alpha-yttrium pyrosilicate (P-1), +0.5% uniaxial strain along [001] by optB88-vdW => calculated smallest direct gap 4.992 eV
hafnium monoxide (P-62m), -3% uniaxial strain along [11-20] by HSE12s+SOC => calculated smallest direct gap 0.491 eV
C13H16Ru (P212121), at 4 GPa by HSE06+D3 => calculated smallest direct gap 4.236 eV
K2CaPbBr6 (Fm-3m) by DFT-HSE06 => calculated smallest direct gap 4.633 eV, hole mass (harmonic mean over directions) 1.143 m_e
RbAuF6 (R-3), -0.5% biaxial strain in the (0001) plane by DD-RSH-CAM => calculated smallest direct gap 8.549 eV
InGa5Al2P2As6 (Fmm2) by AK13 => calculated smallest direct gap 1.708 eV
ZnHgSSe (P3m1), -4.5% biaxial strain in the (10-10) plane by M11 => calculated smallest direct gap 5.531 eV
ordered HfS1.5Se0.5 (Pm) by revPBE0 => calculated smallest direct gap 2.467 eV
HfSnW2O10 (Cm), on the lattice of HfVW2O10 by DFT-PBEsol => calculated smallest direct gap 0.458 eV
GeC (R3m), on the lattice of SiC by DFT-HSE06 => calculated smallest direct gap 4.830 eV
Rb3AuGe4 (Pmmn) by DFT-HSE06 => calculated smallest direct gap 1.566 eV
layered perovskite strontium pyroniobate (Cmc21), -3% uniaxial strain along [100] by DFT-r2SCAN => calculated smallest direct gap 3.727 eV; vs experimental value: unstrained Sr2Nb2O7 ((110) layered perovskite, Cmc21): band gap 4.1 eV